Simulation summary

Formula  Space group  Theory  Result  experiment
Zr3Te2  I4/mmm  r2SCAN+D4  density 6.75 g/cm³; energy above competing phases 37 meV/atom; states at Fermi level 0.37 per eV per atom  -
LiBeP  #129  r2SCAN+rVV10  density 2.01 g/cm³; energy above competing phases -127 meV/atom; cohesive energy 3.68 eV/atom  density = 1.98 g/cm³ (anti-PbFCl type)